Relaxed structures from a DFT study of the reaction N2O* → N2* + O* on Rh(111) precovered with 9.9 O per nm²

They can include metastable forms and reference structures, such as a clean host or a free molecule. Learned potentials proposed many of the starting structures, and made any amorphous part.

A slab (O10Rh64), relaxed in rev-vdW-DF2 with the first 32 atoms held:
74
Lattice="10.7803 0 0 -5.3901 9.336 0 0 0 22.5" pbc="T T F"
Rh 0 1.556 6
Rh 2.695 1.556 6
Rh 5.39 1.556 6
Rh 8.085 1.556 6
Rh -1.347 3.89 6
Rh 1.347 3.89 6
Rh 4.043 3.89 6
Rh 6.738 3.89 6
Rh -2.695 6.224 6
Rh 0 6.224 6
Rh 2.695 6.224 6
Rh 5.39 6.224 6
Rh -4.043 8.558 6
Rh -1.348 8.558 6
Rh 1.348 8.558 6
Rh 4.043 8.558 6
Rh 1.347 0.778 8.2
Rh 4.043 0.778 8.2
Rh 6.738 0.778 8.2
Rh 9.433 0.778 8.2
Rh 0 3.112 8.2
Rh 2.695 3.112 8.2
Rh 5.39 3.112 8.2
Rh 8.085 3.112 8.2
Rh -1.347 5.446 8.2
Rh 1.347 5.446 8.2
Rh 4.043 5.446 8.2
Rh 6.738 5.446 8.2
Rh -2.695 7.78 8.2
Rh 0 7.78 8.2
Rh 2.695 7.78 8.2
Rh 5.39 7.78 8.2
Rh 4.043 6.995 10.33
Rh 2.7 -0.001 10.392
Rh 5.396 -0.001 10.387
Rh 1.361 2.327 10.366
Rh 4.044 2.339 10.355
Rh 6.728 2.33 10.369
Rh -1.347 2.355 10.377
Rh -2.694 4.67 10.361
Rh 0.004 4.671 10.36
Rh 2.698 4.668 10.408
Rh 5.389 4.666 10.404
Rh -1.345 6.997 10.37
Rh 1.35 6.99 10.374
Rh 6.738 6.989 10.368
Rh -5.386 9.331 10.378
Rh 2.695 9.334 10.373
Rh -0.04 1.547 12.51
Rh 8.113 1.551 12.512
Rh 5.43 1.546 12.644
Rh 2.634 1.551 12.643
Rh 1.28 3.868 12.593
Rh 6.785 3.868 12.598
Rh -2.74 6.159 12.635
Rh 0.045 6.159 12.635
Rh -4.046 8.602 12.624
Rh 1.341 8.606 12.621
Rh 4.037 8.64 12.647
Rh -1.358 3.862 12.695
Rh 2.695 6.249 12.667
Rh 5.383 6.25 12.676
Rh -1.354 8.497 12.707
Rh 4.03 3.865 12.822
O 4.032 0.785 13.832
O 0.049 7.721 13.849
O 2.539 3.075 13.892
O 5.525 3.071 13.889
O 0.021 4.62 13.92
O 8.041 4.619 13.923
O 4.037 5.499 13.894
O -2.751 7.717 13.852
O 2.681 7.888 13.854
O 5.395 7.888 13.857
